Compound; Symmetry; System; Functional; Density of states within about 0.2 eV of the Fermi level [states/eV per atom]
Si₅C₄Ge; #44; -1.5% biaxial strain parallel to (001); SCAN; 0.083